K₂Ba₂W₃O₁₂ (C2, No. 5) / r2SCAN meta-GGA / V/N: 18 Å^3/atom
cubic K₂SnBr₆ (Fm3̄m, No. 225) / vdW-DF-cx / V/N: 33 Å^3/atom